Computed values

HSE06-D3(BJ)//r²SCAN+rVV10 gives the reaction Zr* + 4 F* + CO(g) → Zr vacancy + ZrF4(CO)(g) at a top Zr atom (originally bonded to 6 F; already out on the surface, 6.4 Å from its lattice site) on fluorinated monoclinic ZrO2(-111) surface at a F coverage of 18.0 nm⁻² (after surface restructuring, in a cell of 1.33 nm²) (remark: not checked against measurements; the surface has many rebuilt forms, and lower ones may exist; the surface is metastable, as it has a lower form) an overall reaction energy per removed atom of 2.16 eV.
hybrid DFT (HSE06) predicts that O_i near the SiO2/4H-SiC interface, polar (0001) and (000-1) faces (2.2 Å into the 4H-SiC from interface 2, the C face, (000-1), of 4H-SiC against SiO2, bonded to 3 Si at charge +2, bonded to 1 C + 2 Si at charge -2) (remark: one site in one model) has an integrated spin density in charge state 0 of 0.00 Bohr magnetons, a shortest bond length of the O atom, to C, charge state 0 of 1.395 Å and an atomic charge of O in the intrinsic atomic orbital basis, charge state 0 of -0.68 e.
DD-PBE0 on HSE06 geometries predicts that the Rh_Hf defect in monoclinic hafnium oxide (space group P2_1/c) (charge -2, spin 1/2, about C1 symmetry, nucleus: Rh with 5 O at 2.02 to 2.20 Å, part of the defect and with the most spin) has a site spin magnetisation (Voronoi-cell integration) of 0.812 electrons.
DFT (r2SCAN) gives diffusion of the N self-interstitial along the (10-11) twin boundary in WC-type TaN (remark: not checked against measurements) an E_seg relative to the same defect in bulk TaN (negative = bound) of -3.90 eV.
harmonic transition-state theory on RPBE//rev-vdW-DF2 gives the reaction Ru(C2H5)Cp(CO)2* → Ru(C2H4)Cp(CO)2* + H* on Ru(0001) precovered with 10.1 O per nm² (lateral cell area: 1.59 nm²) (remark: any barrier to entering the layer is left out; may be too fast, as any rise to the separated fragments isn't counted) a decadic logarithm of the reactive sticking coefficient at 300 °C in the absence of blocking by the layer of -21.4.
r²SCAN+rVV10 predicts that Ru 6-atom cluster supported on TiN(111) with a complete NH layer occupying the next layer of N sites (remark: an idealized termination; this method missed its lab check; reactions weren't searched for, so a lower one may exist) has an energy of the surface-bond-breaking configuration relative to the lowest-energy intact configuration of -3.96 eV.
transition-state theory with Eckart tunneling on ωB97M-V//ωB97X-D3(BJ) predicts that the gas-phase insertion MoHCp(CO)3 + SiH2 → Mo(SiH3)Cp(CO)3 (remark: this method missed its lab check on rates; a lower saddle may exist; one step's saddle wasn't found in DFT; overstated, as the saddle lies below the reactants; may be far slower at low pressure) has a log10 of the per-collision reaction probability at 100 °C in the high-pressure limit of 0.0, a log10 of the per-collision reaction probability at 200 °C in the high-pressure limit of -0.1, a log10 of the per-collision reaction probability at 300 °C in the high-pressure limit of -0.4 and a log10 of the per-collision reaction probability at 400 °C in the high-pressure limit of -0.9.
HSE06-D3(BJ)//r²SCAN+rVV10 gives the etch step (*O)2Si(OH)2 + H2O(g) → (*O)Si(OH)3 + *OH (H2O breaking the Si-O back bond; once the site has reacted with 1 H2O) on SiO2 (amorphous, free surface OH: 1.4 nm⁻²) (scission of the 1.63 Å bond at the Si with starting Si-O bonds of 1.61, 1.62, 1.63 and 1.63 Å, in-plane cell area 1.45 nm²) (remark: not checked against measurements; one patch of a glass that a learned potential made; one site of one small amorphous model; the surface is metastable, as it has a lower form) an energy of adsorption before reaction (negative = favourable) of -0.60 eV, a reaction energy ΔEr (product relative to isolated reactants) of -0.22 eV and a relative energy of the product at the best site found (separated reactants as zero) of -0.42 eV.
LC-ωPBE-D3(BJ)/SMD//B3LYP-D4 with no outer waters gives the formation of [Cr(C3H4N2)2(H2O)4]³⁺ from [Cr(C3H4N2)(H2O)5]³⁺ and C3H4N2 in water with loss of H2O (ligand, in any protonation state: imidazole) (remark: the same calculation in ωB97M-V/SMD missed its lab check; the method's mean absolute error on like measurements is 10.4 log units) a lg K for complex formation at 25 °C of 8.5.
DD-PBE0 on HSE06 geometries predicts that Pt on Ge's site in diamond-cubic Ge (space group Fd-3m) (at the measured lattice, charge -1, spin 1/2, about Cs symmetry, nucleus: Ge with 4 Ge at 2.45 to 2.49 Å, 3.85 Å from the atom with the most spin, mean of 2 alike) (remark: sensitive to the k-mesh; rough, as it's sensitive to the k-mesh; the isotropic part lacks core polarization) has an isotropic hyperfine coupling A_iso of the ⁷³Ge nucleus of -11.2 MHz and an anisotropic ⁷³Ge hyperfine coupling constant b (A∥ = a + 2b) of -0.98 MHz.
DFT (r2SCAN) predicts that interstitial Nb in Ta2C (space group P-3m1) has a partial charge on niobium from Bader analysis of -0.64 e, a magnetic moment on the Nb atom of 0 Bohr magnetons, a trace of the relaxation volume tensor of 24.3 Å³, a closest Nb-C contact of 2.41 Å and a closest Nb-Ta contact of 2.44 Å.
rev-vdW-DF2//r²SCAN+rVV10 predicts that GaEt3 adsorbed on bare GaAs(110) (coverage 0.74 per nm², reacted: split into GaC4H10 (on As) and C2H5 (on Ga), 1 Ga-C bond opened) (remark: the same calculation in r2SCAN+rVV10 missed its lab check; other products may be lower) has an adsorption energy with surface reaction, referenced to the gas-phase molecule (exothermic negative) of -1.45 eV.
optB86b-vdW on r²SCAN geometries predicts that bismuth diffusion by exchange with a vacancy in orthorhombic nickel monosilicide (space group Pnma) (Si sublattice, paired with V_Si, lattice parameters b < a < c) (remark: not checked against measurements; activation energies built on it missed their lab check) has a migration energy along [010] of 1.46 eV, an upper bound on the 3D migration barrier of 1.89 eV and a peak energy of the highest impurity–vacancy exchange step, measured from the most strongly bound impurity–vacancy pair of 0.53 eV.
LAK on r²SCAN geometries predicts that an O atom (bonded to 4 In; 3.65 Å from the defect) at an O vacancy (charge 0; the missing O was bonded to 2 In and 2 Ga; nearest metals Ga at 1.6 Å, In at 2.1 Å, Ga at 2.2 Å, In at 2.4 Å and Ga at 3.4 Å) in amorphous In-Ga oxide (In:Ga = 2:1) (remark: such values missed their lab check; a learned potential made the glass; the structure isn't a minimum in HSE06; the sign means little, as η is near 1) has a C_Q(¹⁷O) of -2.28 MHz.
LAK on r²SCAN geometries gives an In atom (bonded to 6 O; 3.53 Å from the defect) at an O vacancy with one H 2.8 Å away (charge -1; as H on metal; the missing O was bonded to 4 In; the metals nearest to the vacant site are In at 1.7 Å, In at 2.0 Å, In at 2.2 Å, In at 2.4 Å and Ga at 3.4 Å) in amorphous In-Ga-Zn oxide (In:Ga:Zn = 3:2:1) (remark: such values missed their lab check, which had only other elements; a learned potential made the glass; it may ionize in a larger cell; metals trap two of the electrons, and in HSE06 such forms are almost never as stable as charge +1; the sign means little, as η is near 1) a ¹¹⁵In quadrupolar coupling constant C_Q of 154 MHz.
rev-vdW-DF2 gives adsorbed cyclo[CCCHCHCH] on η2-phase CuAl(001) with Al/Cu termination (lattice axes ordered b < c < a) a q_Bader(ads) of -2.02 e, a Δφ on adsorption at 1.23 nm² per adsorbate of 0.01 eV and a highest unscaled harmonic adsorbate frequency ω_max of 3120 1/cm.
r²SCAN ΔSCF predicts that the Ca_Ga-Ga_i associate in β-gallium oxide (charge +2, on the Ga site with 4 O at 1.84 to 1.87 Å and the Ga site with 6 O at 1.94 to 2.07 Å, atom: O with 4 Ga at 1.88 to 2.22 Å and 1 Ca at 2.59 Å, 1.8 Å from the defect) (remark: such values missed their lab check) has an O 1s BE shift referenced to the same crystallographic site in the pristine host of 1.28 eV, a ΔEB(O 1s) relative to the perfect-crystal O site average of 1.38 eV, an initial-state O 1s binding-energy shift with respect to the corresponding site in the pristine crystal of 1.30 eV and a ΔEB(O 1s) due to final-state effects (vs. the same site in the pristine host) of -0.02 eV.
LAK on r²SCAN geometries gives an O atom (bonded to 1 Ga and 3 Zn at 1.96 to 2.06 Å) in amorphous In-Ga-Zn-O (In:Ga:Zn = 1:3:6) (melt-quench model no. 6, without defects) (remark: such values missed their lab check; a learned potential made the glass) a C_Q(¹⁷O) of 3.14 MHz.
HISS predicts that Zn on Si's site near the interface of amorphous SiO2 on amorphous InGaZnO4 (5.7 Å into the amorphous SiO2 from interface 2, at a site bonded to 4 O) (remark: one site in one model; includes a wider rearrangement of the stack; involves a charge at which the stack's own anions bond to each other; the same calculation in HSE06 missed its lab check) has a (0/-2) charge transition level above the a-InGaZnO4 VBM of 2.56 eV.
DFT (r2SCAN) gives interstitial H in 3C-SiC (space group F-43m) (net spin 1 μB at charge 0 and 0 μB at charge -1, in a metastable form at charge 0) (remark: one charge is never the lowest (negative U); this method missed its lab check) a (-/0) charge transition level above the VBM of 0.66 eV and a (-/0) charge transition level below the CBM of 1.07 eV.
DFT (r2SCAN) predicts that the Be_Ga-H_i associate in gallium nitride (defect charge of 0) (remark: such values missed their lab check) has an initial-state N 1s core-level binding energy shift relative to the pristine crystal, averaged over 3 atoms at 1.9 Å from the defect center (lower value of 2 inequivalent site types at that distance) of -0.27 eV, a N 1s BE(defective) − BE(pristine), initial state only, single atom, higher-valued of 2 kinds of site at 1.9 Å from the defect centre of 0.37 eV, an initial-state chemical shift of the nitrogen 1s binding energy for one atom 3.5 Å from the centre of the defect, referenced to the perfect lattice of -0.04 eV and an initial-state chemical shift of the nitrogen 1s binding energy for one atom 3.8 Å from the centre of the defect, referenced to the perfect lattice of -0.06 eV.
transition-state theory on r²SCAN+rVV10 with RPBE's prefactor gives a single In adatom at a close-packed step of fcc Co(100) (remark: this method missed its lab check on barriers; the program warned about an electronic state; the prefactor is assumed, and may be tenfold off) a per-path rate constant for interlayer exchange down the step at 25 °C of 0.22 s⁻¹, a per-path rate constant for interlayer exchange down the step at 100 °C of 87 s⁻¹, a per-path rate constant for interlayer exchange down the step at 250 °C of 80000 s⁻¹ and a per-path rate constant for interlayer exchange down the step at 400 °C of 3.5e+06 s⁻¹.
transition-state theory with Eckart tunneling on PBE0-D3(BJ)//ωB97X-D3(BJ) predicts that the gas-phase ligand exchange WOF4 + SiH2I2 → WOF3I + SiH2FI (remark: not checked against measurements) has a decadic logarithm of the reaction rate constant in cm³ per molecule per second at 100 °C in the high-pressure limit of -22.6, a decadic logarithm of the reaction rate constant in cm³ per molecule per second at 200 °C in the high-pressure limit of -21.0, a decadic logarithm of the reaction rate constant in cm³ per molecule per second at 300 °C in the high-pressure limit of -19.9 and a decadic logarithm of the reaction rate constant in cm³ per molecule per second at 400 °C in the high-pressure limit of -19.1.
PBEsol on r²SCAN+rVV10 geometries predicts that an m-ZrO2 (-111) slab in vacuum (P21/c, 6 cation layers) (H2O-covered faces (2 per face), doped with 2 Gd on Zr sites and 1 O vacancy per 44 Å² cell, dopants one cation layer below the surface) (remark: the same calculation in r2SCAN+rVV10 missed its lab check) has an energy change on dopant segregation from the film center (negative if energetically preferred) of -0.257 eV per Gd.